{"compound": "BErPtRh2", "space_group": "P4/mmm", "method": "DFT-PBEsol", "theoretical band gap [eV]": 0.00}
{"compound": "AuPSr2", "space_group": "R3m", "method": "DFT-PBEsol", "lowest optical phonon at the zone centre (negative if imaginary) [cm⁻¹]": 60.49, "mean lattice thermal conductivity at 300 K [W/(m K)]": 1.004, "lattice thermal conductivity across the c axis at 300 K [W/(m K)]": 1.083, "mean lattice thermal conductivity at 300 K with a single isotope of each element [W/(m K)]": 1.004}
{"compound": "CNbTa", "space_group": "Cm", "method": "DFT-HSE06", "volume [Å³/atom]": 13.8}
{"compound": "B2FeMn", "space_group": "Amm2", "system": "(001) plane strained biaxially by +4.5%", "method": "AM05", "volume [Å³/atom]": 8.4}